- SrCaMoAgO6 (space group Cm): DFT (PBEsol) (remark: doubtful: the cell and its end members may not have kept one structure) ΔH_mix relative to Ca2MoAgO6 (C2/m) and Sr2MoAgO6 (C2/m) 4.569 meV/atom